## GaPSeS3 [P1]
r2SCAN meta-GGA results
root-mean-square displacement of Ga along one axis at 0 K: 0.045 Å
root-mean-square displacement of P along one axis at 0 K: 0.047 Å
root-mean-square displacement of Se along one axis at 0 K: 0.047 Å
root-mean-square displacement of S along one axis at 0 K: 0.056 Å

## GaSe2 [P1]
r2SCAN+rVV10 results
root-mean-square displacement of Ga along one axis at 0 K: 0.046 Å
root-mean-square displacement of Se along one axis at 0 K: 0.046 Å

## Li2ZnSnS4 [Pc]
r2SCAN meta-GGA results
root-mean-square displacement of Li along one axis at 0 K: 0.093 Å
root-mean-square displacement of Zn along one axis at 0 K: 0.050 Å
root-mean-square displacement of Sn along one axis at 0 K: 0.039 Å
root-mean-square displacement of S along one axis at 0 K: 0.055 Å

## CaBi2HfO6 [R3]
r2SCAN meta-GGA results
root-mean-square displacement of Ca along one axis at 0 K: 0.045 Å
root-mean-square displacement of Bi along one axis at 0 K: 0.033 Å
root-mean-square displacement of Hf along one axis at 0 K: 0.030 Å
root-mean-square displacement of O along one axis at 0 K: 0.060 Å

## LaBiV2O8 [I-4m2]
r2SCAN meta-GGA results
root-mean-square displacement of La along one axis at 0 K: 0.033 Å
root-mean-square displacement of Bi along one axis at 0 K: 0.037 Å
root-mean-square displacement of V along one axis at 0 K: 0.039 Å
root-mean-square displacement of O along one axis at 0 K: 0.065 Å

## BSeF [R3m]
r2SCAN+rVV10 results
root-mean-square displacement of B along one axis at 0 K: 0.060 Å
root-mean-square displacement of Se along one axis at 0 K: 0.042 Å
root-mean-square displacement of F along one axis at 0 K: 0.072 Å

## orthorhombic Y2Mo3O12 [Pbcn]
r2SCAN meta-GGA results
root-mean-square displacement of Y along one axis at 0 K: 0.040 Å
root-mean-square displacement of Mo along one axis at 0 K: 0.040 Å
root-mean-square displacement of O along one axis at 0 K: 0.076 Å

## CuAu-ordered GaAlN2 [P-4m2]
r2SCAN meta-GGA results
root-mean-square displacement of Ga along one axis at 0 K: 0.035 Å
root-mean-square displacement of Al along one axis at 0 K: 0.042 Å
root-mean-square displacement of N along one axis at 0 K: 0.048 Å